Computed values

Compound  Space group  System  Theory  Result  measured
Ti2Rh  I4/mmm  -2% uniaxial strain along [001]  GGA-PBEsol  minimum optical phonon frequency ω_min at the Γ point (imaginary modes negative) 178.8 cm^-1  -
HSe  P-1, triclinic  -  GGA-PBEsol  V/N 18 Å³/atom  -
Na5PS  P4/mmm, tetragonal  -  SevenNet-l3i5 (machine-learned potential)  formation enthalpy -0.6 eV per atom  -
RuNiGaAl  Pmmm  -  r²SCAN  λe-ph 0.111; electronic mean free path ℓ at 300 K 32.92 nm  -
CsIrS2  R-3m  -  GGA-PBEsol  Debye temperature from elastic constants 292.2 K  -
Hf3SiC  Pm-3m  -  r²SCAN  minimum optical phonon frequency ω_min at the Γ point (imaginary modes negative) -70.61 cm^-1  -
TiMo2Ru3  P4/mmm, tetragonal  -  LDA  electronic density of states near the Fermi level (within about 0.2 eV) 0.865 states/eV per atom  -
Sc2CuSi2  P4/mbm, tetragonal  -  PET-OMAD-S (machine-learned potential)  V/N 16 Å³/atom  -
Sr2CdBi2  Cmc21  -  vdW-DF-cx  V/N 34 Å³/atom  -
ZrTiRu  I4mm, tetragonal  -  r2SCAN+SOC  electronic density of states near the Fermi level (within about 0.2 eV) 0.895 states/eV per atom; mean carrier speed at the Fermi energy 3.093 10⁵ m/s  -
SrCdOSe  P63mc  on the lattice of BaCdOSe  r²SCAN  static dielectric constant κ 14  -
HgTe  P42/mnm, tetragonal  -  r²SCAN  formation enthalpy -0.1 eV per atom  HgTe (F-43m): formation enthalpy = -7.6 kcal/mol (298 K)
Pb2ZrHfO6  R3m  -  r²SCAN  V/N 15 Å³/atom  -
SnGeSeTe  P21/m  -  r2SCAN+rVV10  unit-cell edge length a 4.822 Å; b lattice parameter 4.096 Å; c-axis length 11.41 Å; theoretical density 5.866 g cm⁻³; ⟨dNN⟩ 2.693 Å; conventional unit-cell parameter β 90.52 degrees  -
L12 CoPt3  -  -  PBEsol+DMFT  maximum dynamically screened moment of a d shell in the paramagnetic state 1.767 μ_B; max. d-shell μ_inst 1.988 μ_B  -
MnP-type PdSi  Pnma  -  r²SCAN  longest center-to-vertex distance in the Pd coordination polyhedron 2.913 Å  -